HSE06 predicts that the (010) facet of Pb3SnSe2Te2 [Cm] (slab thickness = 8.8 Å) has an IP of 4.90 eV.
r2SCAN gives BaSrZrS2Te2 [Cmcm] (remark: doubtful: the gap is so narrow that the bands may be inverted) an electron effective mass m* of 0.29 m_e.
r2SCAN gives GaAlNP [Pmc21] a theoretical band gap of 0.56 eV.
HSE12 predicts that a neutral vacant Zn site (site 2 of 2) in Zn3GeSb4 [I-42m] (supercell size: 32 atoms) has an electronic density of states near the Fermi level (within about 0.4 eV) of 0.325 states/eV per atom.
SG4 predicts that Al-site Ga (4-fold site) in ScNiAl4 [P21/m] (sublattice concentration 1/16) has an electronic density of states near the Fermi level (within about 0.4 eV) of 0.328 states/eV per atom.
LDA gives Sn-site As in antiperovskite Ca3SnO [Pm-3m] (sublattice concentration 1/8) a theoretical HOMO-LUMO energy gap ΔEHL of 0.000 eV.
LDA predicts that Pt3Ni [Pmmm] has a magnetization M of 0.26 Bohr magnetons per atom.
HLE17 gives neutral O at an interstitial site in Ba6Ga5N [R-3c] (supercell size: 24 atoms) (remark: doubtful: the average over energy may be far from the value at the Fermi level itself, and can even change the other way) an electronic density of states near the Fermi level (within about 0.4 eV) of 0.367 states/eV per atom.
GW (G0W0 from r2SCAN) predicts that GaN [P42/mnm] has a theoretical largest gap near EF of 3.247 eV and a theoretical HOMO-LUMO energy gap ΔEHL of 3.247 eV. Experiment gives GaN (adamantine) a band gap of 3.4 eV (300 K).
r2SCAN gives Au-site Pd in Zr2AuAl2 [C2/m] (16.7% Pd substitution) an electronic density of states near the Fermi level (within about 0.4 eV) of 0.586 states/eV per atom.
HSE06 gives the (11-20) facet of Ba2H3I [P-3m1] (slab thickness = 4.4 Å) a theoretical smallest direct gap of 3.993 eV.
HSEsol gives the (10-10) facet of CoAlF6 [R-3] (slab thickness = 7.2 Å) (remark: doubtful: this k-mesh is coarse for a metal) an EA of 7.72 eV.
r2SCAN+SOC predicts that neutral antisite Pd on the Pt sublattice (next to 4 Pd, 6 Pt and 2 V) in VPt4Pd2 [C2/m] (supercell size: 28 atoms) has an electronic density of states near the Fermi level (within about 0.4 eV) of 0.948 states/eV per atom.
PBEsol predicts that a neutral vacant Zn site in La2Ni2Zn [Immm] (supercell size: 30 atoms, reference: pure elements) has an E_f of 1.65 eV.
r2SCAN predicts that MgCdTe2 [P1] has a length of lattice vector a of 4.610 Å, a cell length b of 7.960 Å and a c-axis length of 7.978 Å.
r2SCAN predicts that the (11-20) surface of NbAu2Ag [R3m] (7.3 Å film) has an electronic density of states near the Fermi level (within about 0.2 eV) of 0.469 states/eV per atom.
r2SCAN predicts that a neutral Ni vacancy in NiAg2CuO4 [P2/m] (32-atom cell) has an electronic density of states near the Fermi level (within about 0.4 eV) of 0.217 states/eV per atom, an electron spin polarization in an energy window around EF of -15.95 %, a total spin magnetic moment of the cell of 7.82 Bohr magnetons and a largest single-site spin moment (m_max) of 0.952 Bohr magnetons.
PBEsol gives a neutral Te vacancy (next to 4 Zn) in MgZn3S3Te [P3m1] (48-atom cell, from the pure elements) an E_f of 1.97 eV.
PBEsol gives a neutral vacant P site (next to 1 Al, 2 Ga and 1 In) in InGa2Al2P5 [Cm] (supercell size: 30 atoms) (remark: doubtful) a total spin magnetic moment of the cell of 0.327 Bohr magnetons and a largest single-site spin moment (m_max) of 0.031 Bohr magnetons.
r2SCAN gives the (001) surface of RbHgBr3 [C2/m] (5.1 Å film) an IP of 6.96 eV.
PBEsol predicts that V2Cu5Ni [P-4m2] has an electronic density of states near the Fermi level (within about 0.4 eV) of 0.776 states/eV per atom.
HSE06 predicts that BaAgSbSe3 [P21/m] (remark: doubtful) has a hole effective mass (harmonic mean over directions) of 0.884 m_e.
PBEsol predicts that Ir substituting for Cu in stannite Cu2CdSnSe4 [I-42m] (1 in 8) (remark: doubtful: the moment doesn't fit the electron count, so bands are partly filled on this k-mesh) has a total spin magnetic moment of the cell of 0.518 Bohr magnetons and a largest single-site spin moment (m_max) of 0.187 Bohr magnetons.
r2SCAN gives the (001) facet of MnO2 [Fd-3m] (slab thickness = 8.0 Å) (remark: not the ground state) a largest single-site spin moment (m_max) of 2.678 Bohr magnetons.